First-principles data

According to r²SCAN, an As substitutional on Se (next to 3 Cd and 1 Zn) in Cd2ZnSe3 [P31m, #157] (1 in 18) has a total spin moment per cell of 1 μB and a maximum site-projected spin moment of 0.250 μB.
According to r2SCAN+D3(BJ), a neutral F vacancy defect (next to 1 Ge) in Ge2VF8 [C2/m, #12] (33-atom cell) has a total spin moment per cell of 4 μB and a maximum site-projected spin moment of 1.241 μB.
At the r2SCAN+rVV10 level, an Y substitutional on Ba in Ba2LaRuO6 [P-1, #2] (1 in 6) (remark: not the ground state) shows a total spin moment per cell of 8 μB.
At the TPSS level, B substituting for Si in SiO2 [Im-3m] (1 in 8) shows a total spin moment per cell of 1 μB and a maximum site-projected spin moment of 0.198 μB.